First-principles data

TiSnO$_{4}$ (Cmmm) | DFT (r2SCAN) | mean atomic volume 11.2 Å3/atom
NbPSe (Immm) | DFT-PBEsol | formation energy per atom -0.82 eV atom⁻¹